formula, space group, case, functional, "mean bond length d_Na–Te from the defect Na to its 3 nearest Te atoms (64-atom host supercell, 1×1×1 k-mesh) [Å]"
zincblende CdTe, #216, "Ag on the Cd site neighboring Na on the Cd site (Ag_Cd–Na_Cd), charge state 0, Cs symmetry", RPBE at r2SCAN's lattice, 3.120